DFT results

HSE run on Ga4CdAs4S (R3m) finished: volume = 23 Å³ per atom
r²SCAN run on In3Pd2Ba (P6/mmm) finished: volume = 24 Å³ per atom